Computed values

rutile TiO$_2$ (P4$_2$/mnm, no. 136), $\mathrm{F_{O}}$–$\mathrm{Mg_{Ti}}$, defect charge of -1 | DFT-r2SCAN (remark: such values missed their lab check) | initial-state O 1s core-level shift ΔE$_B$ with respect to the perfect crystal for the atom at 4.2 Å from the defect centre: 0.20 eV | initial-state O 1s core-level shift ΔE$_B$ with respect to the perfect crystal for the atom at 4.7 Å from the defect centre: 0.16 eV
amorphous ternary oxide containing indium and zinc in a mole ratio of 1 to 5, O atom (bonded to 2 In and 2 Zn; 3.13 Å from the defect) at an O vacancy holding one H (charge +1; as H on metal; the missing O was bonded to 2 In and 1 Zn; nearest metals Zn at 2.0 Å, In at 2.1 Å, In at 2.5 Å, Zn at 2.8 Å and Zn at 3.2 Å) | DFT-r2SCAN (remark: such values missed their lab check; a learned potential made the glass) | ¹⁷O NMR quadrupolar coupling parameter C_Q: 4.58 MHz | EFG tensor asymmetry: 0.59
amorphous Ga-Zn oxide (Ga:Zn = 1:5), 78 O atoms, defect-free, quenched sample 7 | r2SCAN with semicore states (remark: such values missed their lab check; a learned potential made the glass) | ¹⁷O C_Q magnitude averaged over all sites: 3.06 MHz | average absolute ¹⁷O NQCC (C_Q) across the 23 sites bonded to 3 metal cations: 4.32 MHz | average absolute ¹⁷O NQCC (C_Q) across the 52 sites bonded to 4 metal cations: 2.53 MHz | average absolute ¹⁷O NQCC (C_Q) across the 3 sites bonded to 5 metal cations: 2.61 MHz
B diffusion along the coincidence interface of Ir(111) with N-terminated TiN(111), matched at 16:13 surface cells, rotated by 13.9°, TiN strained by 0.8% and 0.8% | DFT-PBEsol (remark: the same calculation in r2SCAN missed its lab check; an idealized interface) | B_i migration barrier, [$\bar{1}$01] direction: 1.34 eV | B_i migration barrier, [1$\bar{2}$1] direction: 1.34 eV
wurtzite GaN (P6$_3$mc, no. 186), point defect $\mathrm{Pt_{Ga}}$, charge +2, spin 1/2, about Cs symmetry, nucleus: Ga with 4 N at 1.92 to 2.01 Å, 3.21 Å from the atom with the most spin, mean of 4 alike | PBEsol on HSE06 geometries (remark: the isotropic part lacks core polarization) | ⁶⁹Ga isotropic hyperfine coupling: -12.9 MHz | dipolar hyperfine coupling T(⁶⁹Ga) (A∥ = A$_{iso}$ + 2T): -0.68 MHz
amorphous In-Ga-Zn oxide (In:Ga:Zn = 1:1:4), In atom (neighbours O at 2.10, 2.11, 2.16, 2.20, 2.40 and 2.48 Å; nearest metal Ga at 2.86 Å), defect-free, quenched sample 6 | LAK ΔSCF on r2SCAN geometries (remark: not checked against measurements; a learned potential made the glass) | In 3d chemical shift in binding energy, referenced to the average of all In sites in the defect-free film: -0.20 eV
surface step Si$_3$H$_8$* → SiH$_3$SiH$_2$* + SiH$_3$* on Si-terminated C54-TiSi$_2$(111) with a preadsorbed CH$_3$CH(CH$_3$)O coverage of 4.4 nm⁻², slab cell with a surface area of 1.36 nm² | r2SCAN+rVV10//rev-vdW-DF2 (remark: the same calculation in rev-vdW-DF2 missed its lab check on clean surfaces' barriers; the layer has a lower arrangement that the search missed; the saddle has no imaginary mode on a rigid slab; the surface itself rearranges; counts from the reactant's rearranged layer; the top may be too high, as its layer is in a higher form than the reactant's; the search may have missed a lower arrangement of the layer) | apparent activation energy relative to the gas-phase reactant: 1.92 eV
gas-phase electron-attachment dissociation of PCl$_2$[N(SiMe3)2] into PCl$_2$⁻ + •N(SiMe3)2, hmds: bis(trimethylsilyl)amido | PBE0-D3(BJ)//ωB97X-D3(BJ) (remark: not checked against measurements) | reaction threshold energy from thermochemistry at 0 K: 2.07 eV
Ni$_3$Si (Pm$\bar{3}$m, no. 221), interstitial helium diffusion, highest saddle point along the three-dimensional migration path, He adjacent to 1 Ni and 1 Si | DFT-r2SCAN | ħω of He (softer of two modes perpendicular to the path, fixed host): 50 meV | ħω of He (stiffer of two modes perpendicular to the path, fixed host): 109 meV
MgZnO$_2$ in space group Pmc2₁ with 1.56% Cl substitution on the O sublattice, 6.6×10²⁰ cm⁻³, ordered alloy, periodic array of neutral dopants, site beside 2 Mg and 2 Zn, at the undoped r2SCAN lattice, site symmetry m, no spin-orbit coupling | LAK on r2SCAN geometries (remark: not checked against measurements; another form is close in energy, and other methods may prefer it) | free-electron-to-donor ratio n/N$_D$: 1
gaseous Rh(GeH2Cl)Cl2 | ωB97M-V//ωB97X-D3(BJ) | E$_S$ − E$_T$: 2.6 kJ/mol
adsorbed H atom on CH$_2$CHCH$_2$-precovered Ru(0001), CH$_2$CHCH$_2$ precoverage 2.9 × 10¹⁴ cm⁻², slab cell with a surface area of 1.02 nm² | RPBE//rev-vdW-DF2 (remark: the same calculation in rev-vdW-DF2 missed its lab check on clean surfaces) | ΔE$_{form}$, H$_2$(g) reference: -0.34 eV | change in adsorbate binding energy from the clean surface (positive = weakened, negative = strengthened): 0.14 eV
transition state for the gas-phase protolysis reaction TiCl$_4$ + HBr → TiBrCl$_3$ + HCl, along the singlet reaction coordinate | ωB97X-D3(BJ) | interatomic distance R(H-Cl) of the incipient bond: 1.53 Å | MBO of the forming H–Cl bond: 0.47
α-quartz SiO2(10-10) with 7.6 vicinal silanols per nm², after adsorbing 3.1 HF per nm², 1.31 nm² slab cell | r2SCAN+rVV10 (remark: from a provisional projection) | mean H-O ICOHP for added H bonded to 1 O: -9.22 eV | mean hydrogen–oxygen bond order (ICOBI) for added hydrogen bound to 1 O: 0.76
amorphous ternary oxide containing gallium and zinc in a mole ratio of 1 to 1, Zn atom (bonded to 4 O; 3.50 Å from the defect) at interstitial H (charge +1; as a hydroxyl; nearest metals Ga at 2.4 Å, Zn at 2.5 Å, Ga at 2.6 Å, Zn at 3.1 Å and Zn at 3.1 Å) | HSE06 on r2SCAN geometries (remark: such values missed their lab check; a learned potential made the glass; includes a lasting rearrangement of the glass; the sign means little, as η is near 1) | ⁶⁷Zn C_Q: -19.6 MHz
additional Br atom in a-Ru$_{50}$Ta$_{50}$, averaged over supercells, no ZPE correction | PBEsol on rescaled r2SCAN geometries (remark: not checked against measurements; a site's energy may be too low, if the glass itself settled; a most stable site has a host atom moved to another place, and a lower one may have been missed; a learned potential made the glass) | solution energy per atom at the most stable site relative to Br$_2$ gas: 1.32 eV